r²SCAN+rVV10 predicts that an orthorhombic Au2O3(100)/hexagonal MoSe2(0001) stack has a W_sep of 0.478 J m-2, a shortest distance across the interface of 2.48 Å and an interface dipole Δ of 1.14 eV. r²SCAN+rVV10 gives a cubic Ba3SnO(100)/t-ZrO2(100) stack a shortest distance across the interface of 2.02 Å and an interface dipole Δ of -0.0820 eV.